First-principles data

Na4Ag2ICl5 in C2/m was studied in DFT-PBEsol, where its Hill shear modulus equals 12.03 GPa, its VRH-averaged elastic modulus E equals 32.09 GPa, its frequency of the highest optical mode at Γ in the computed cell equals 206.5 cm^-1, its mixing energy relative to Na2AgCl3 and Na2AgI3 in the Immm structure equals 15.52 meV atom⁻¹, its νH equals 0.333 and its speed of sound (longitudinal, polycrystalline) equals 3.597 km s⁻¹.

Within r2SCAN+D3(BJ)-ATM, a neutral Pt-on-Se antisite (site 3 of 4) in Pt5S5Se4Te in P3m1 (45-atom cell, from the pure elements) is found to have a formation energy of 1.01 eV.

A neutral In vacancy (site 1 of 3) in In3Ga4AlAs8 in Cm (32-atom cell) was studied in DFT-HSE06, where its calculated width of the largest electronic gap close to EF equals 0.692 eV and its calculated highest occupied to lowest unoccupied eigenvalue gap equals 0.000 eV.

Within DFT-PBEsol, a Sn-for-Ti substitution in TiAu2 in I4/mmm (20% Sn) is found to have an electronic density of states near the Fermi level (within about 0.4 eV) of 0.720 states/eV per atom, a total spin magnetic moment of the cell of 0.000 μ_B, a maximum local spin moment of 0.000 μ_B and a spin polarisation in the vicinity of the Fermi level of 2.45 %.

Within optB88-vdW, a neutral Nb-site vacancy in Nb2WCN2 in P-6m2 (24-atom cell) is found to have an electronic density of states near the Fermi level (within about 0.4 eV) of 0.244 states/eV per atom.

Within DFT-HSE06, the (10-11) face of Au3In3Sn in R-3 (13.1 Å film) (remark: doubtful: it includes the strain energy of another functional's geometry) is found to have a surface energy of 0.45 J m-2.

Within SevenNet-l3i5 (machine-learned potential), VPd6Cu2 in C2/m is found to have a Debye temperature from elastic constants of 285.2 K.

B4PN3 in Imm2 was studied in DFT (LDA), where its cell volume per atom equals 10.4 A^3/atom.

Within HSE03, HfZr2NbN4 in R3m is found to have a calculated electronic band gap of 0.00 eV.

Within BLYP, the (10-11) face of Pd6Ga8Al in R-3 (11.7 Å film) is found to have an E_vac − EF of 3.89 eV.

A neutral Ti-on-Ag antisite in Ti3Ag2 in I4/mmm (25-atom cell) was studied in r2SCAN+D3(BJ), where its electronic density of states near the Fermi level (within about 0.4 eV) equals 1.102 states/eV per atom.

The (010) face of Bi3AsS3 in P21/m (8.2 Å film) was studied in DFT-r2SCAN, where its surface energy equals 0.27 J m-2.

Zr2TiGe2 in P4/mbm was studied in PET-MAD-S 1.6 (machine-learned potential), where its cell volume per atom equals 18.5 A^3/atom.

Within vdW-DF3-opt2, Li2TaNbO6 in Pmm2 is found to have a calculated width of the largest electronic gap close to EF of 1.987 eV and a calculated highest occupied to lowest unoccupied eigenvalue gap of 1.987 eV.

Y6Ni6AlGa2 in Immm was studied in DFT-r2SCAN, where its electronic density of states near the Fermi level (within about 0.4 eV) equals 0.707 states/eV per atom and its mixing energy relative to Y2Ni2Ga and Y2Ni2Al in the Immm structure equals -0.343 meV atom⁻¹.

Within rev-vdW-DF2, dimercury sulfate in P2/c is found to have an E_f of -1.04 eV/atom. Experiment gives it a formation enthalpy of -741.99 kJ/mol, or -1.0986 eV/atom (298 K).